DFT results

Si(OEt)4 adsorbed on bare wurtzite ZnO(10-10) (coverage 0.54 per nm², intact) was studied in HSE06-D3//r2SCAN+rVV10 (remark: not checked against measurements), where its adsorption energy (negative if bound) equals -2.90 eV. Within optB88-vdW//rev-vdW-DF2, CH3NC(CH3)NCH2 on O/Ru(10-15) at an O precoverage of 3.0 atoms/nm² (1.35 nm² cell) (remark: the same calculation in rev-vdW-DF2 missed its lab check on clean surfaces) is found to have an adsorption energy E_ads (negative = bound) of -3.26 eV and an adsorption energy relative to that on the clean surface (positive = destabilized) of 0.45 eV. Cl* on Si-terminated CoSi2(111) with I preadsorbed at a coverage of 6.3 nm⁻² (1.12 nm² cell) was studied in RPBE//rev-vdW-DF2 (remark: the same calculation in rev-vdW-DF2 missed its lab check on clean surfaces; the layer has a lower arrangement that the search missed), where its adsorption energy E_ads (negative = bound) equals -2.36 eV and its adsorption energy relative to that on the clean surface (positive = destabilized) equals 0.39 eV. Within r2SCAN+rVV10//rev-vdW-DF2, MoCl4 on the Si-terminated (112) surface of tetragonal MoSi2 bearing 4.0 N(CH3)2 species per nm² (1.24 nm² cell) (remark: the same calculation in rev-vdW-DF2 missed its lab check on clean surfaces; the surface itself rearranges; a bond is so stretched that an adsorbate may be little more than its pieces; the layer rearranges into a higher form than its reference, and a lower one may exist; an adsorbed state may be short-lived) is found to have an adsorption energy E_ads (negative = bound) of -0.45 eV. Within rev-vdW-DF2//r2SCAN+rVV10, SiHMe3 adsorbed on Si(111), with one CH3 on each top Si atom (coverage 0.87 per nm², intact) (remark: not checked against measurements) is found to have an adsorption energy (negative if bound) of -0.26 eV. Within r2SCAN+rVV10, NH2 adsorbed on bare TiC(100) (coverage 0.82 per nm², intact) (remark: this method missed its lab check) is found to have an adsorption energy (negative if bound) of -2.28 eV. EtOH adsorbed on α-cristobalite SiO2(101) with 4.9 Cl per nm² (coverage 0.61 per nm², intact) was studied in HSE06-D3//r2SCAN+rVV10 (remark: not checked against measurements), where its adsorption energy (negative if bound) equals -0.40 eV. cyclo[C(CH3)(SiH3)CHCHCHCH] on the Si-terminated (021) surface of ZrSi2 (c < a < b setting) was studied in RPBE//rev-vdW-DF2 (remark: the same calculation in rev-vdW-DF2 missed its lab check), where its adsorption energy E_ads (negative = bound) equals 0.30 eV and its formation energy referenced to gas-phase CH4, SiH4 and H2 equals 7.81 eV. Rh(acac)(CO)2 on the Rh(111) surface with a preadsorbed Al coverage of 11.4 nm⁻² (1.57 nm² cell, acac: acetylacetonate) was studied in optB88-vdW//rev-vdW-DF2 (remark: the same calculation in rev-vdW-DF2 missed its lab check on clean surfaces; the surface itself rearranges; a bond is so stretched that an adsorbate may be little more than its pieces; it may split as it lands; the layer has a lower arrangement that the search missed; the search may have missed a lower arrangement of the layer), where its adsorption energy E_ads (negative = bound) equals -4.35 eV. Within r2SCAN+rVV10//rev-vdW-DF2, atomic F adsorbed on Ir(211) precovered with 12.8 F per nm² (1.09 nm² cell) (remark: the same calculation in rev-vdW-DF2 missed its lab check on clean surfaces) is found to have an adsorption energy E_ads (negative = bound) of -2.82 eV and an adsorption energy relative to that on the clean surface (positive = destabilized) of 1.37 eV. Within rev-vdW-DF2, Co(tmeda)Cl2 adsorbed on Co/Si-terminated CoSi(100) precovered with 10.2 H per nm² (1.56 nm² cell, tmeda: tetramethylethylenediamine) (remark: this method missed its lab check on clean surfaces) is found to have an adsorption energy E_ads (negative = bound) of -1.49 eV and an adsorption energy relative to that on the clean surface (positive = destabilized) of 2.22 eV. Within rev-vdW-DF2, ScCp2Cl adsorbed on Al/Sc-terminated Al3Sc(111) precovered with 10.3 Sc per nm² (2.03 nm² cell) (remark: this method missed its lab check on clean surfaces; the program warned about an electronic state; an adsorbed state may be short-lived; it may split as it lands) is found to have an adsorption energy E_ads (negative = bound) of -3.31 eV. TaCl5 on bare La2O3(0001) in its hexagonal polymorph (coverage 0.83 per nm², intact) was studied in RPBE-D3//r2SCAN+rVV10 (remark: not checked against measurements), where its adsorption energy (negative if bound) equals -2.54 eV. Within optB88-vdW//rev-vdW-DF2, I adatom on Si-precovered (15.6 per nm²), Si-terminated NiSi2(111) (1.15 nm² cell) (remark: the same calculation in rev-vdW-DF2 missed its lab check on clean surfaces) is found to have an adsorption energy E_ads (negative = bound) of -2.44 eV and an adsorption energy relative to that on the clean surface (positive = destabilized) of 0.09 eV. Within r2SCAN+rVV10, BCl3 adsorbed on the bare (100) facet of Ni (coverage 1.04 per nm², intact) (remark: this method missed its lab check; at best metastable, as a reacted form is lower in r2SCAN+rVV10) is found to have an adsorption energy (negative if bound) of -1.97 eV. Within r2SCAN+rVV10//rev-vdW-DF2, Al(N(CH3)2)3 adsorbed on Al-terminated RuAl(100) precovered with 1.9 chd per nm² (1.61 nm² cell, chd: 1,3-cyclohexadiene) (remark: the same calculation in rev-vdW-DF2 missed its lab check on clean surfaces) is found to have an adsorption energy E_ads (negative = bound) of -1.41 eV and an adsorption energy relative to that on the clean surface (positive = destabilized) of 1.71 eV. Cl2 on hydroxylated β-Ga2O3(010) with 5.8 nm⁻² terminal and 5.8 nm⁻² bridging OH (coverage 0.73 per nm², intact) was studied in rev-vdW-DF2//r2SCAN+rVV10 (remark: not checked against measurements), where its adsorption energy (negative if bound) equals -0.45 eV. CHF3 adsorbed on bare In0.5Ga0.5As(110) (coverage 0.69 per nm², intact) was studied in RPBE-D3//r2SCAN+rVV10 (remark: the same calculation in r2SCAN+rVV10 missed its lab check; the alloy is an ordered stand-in), where its adsorption energy (negative if bound) equals -0.16 eV. Within r2SCAN+rVV10, PH3 adsorbed on H-terminated Ge(110), with one H on each top Ge atom (coverage 0.74 per nm², intact) (remark: not checked against measurements) is found to have an adsorption energy (negative if bound) of -0.15 eV. Within rev-vdW-DF2//r2SCAN+rVV10, acetylacetone (enol) adsorbed on bare monoclinic ZrO2(001) (coverage 0.93 per nm², intact) (remark: the surface is metastable, as it has a lower form; at best metastable, as a reacted form is lower in r2SCAN+rVV10; a bond of the surface opens) is found to have an adsorption energy (negative if bound) of -2.34 eV. Mo((CH3)3CN)2(N(CH3)2)2 adsorbed on Mo(321) precovered with 7.8 H per nm² (1.67 nm² cell) was studied in optB88-vdW//rev-vdW-DF2 (remark: the same calculation in rev-vdW-DF2 missed its lab check on clean surfaces), where its adsorption energy E_ads (negative = bound) equals -4.07 eV. SiH4 on the Si-terminated RhSi(011) surface (MnP type, axes b < a < c) with a precoverage of 12.6 Si per nm² (1.58 nm² cell) was studied in r2SCAN+rVV10//rev-vdW-DF2 (remark: the same calculation in rev-vdW-DF2 missed its lab check on clean surfaces; the search may have missed a lower arrangement of the layer), where its adsorption energy E_ads (negative = bound) equals -0.26 eV. Within r2SCAN+rVV10, EtSH adsorbed on β-Si3N4(0001) with 6.0 Si-H and 6.0 NH per nm² (coverage 0.67 per nm², intact) (remark: not checked against measurements) is found to have an adsorption energy (negative if bound) of -0.45 eV. SiMe3Cl adsorbed on bare amorphous Al2O3 (coverage 0.90 per nm², intact) was studied in ωB97M-V//r2SCAN+rVV10 (remark: not checked against measurements; one small patch, and a learned potential made the glass; at best metastable, as a reacted form is lower in r2SCAN+rVV10), where its adsorption energy (negative if bound) equals -0.93 eV.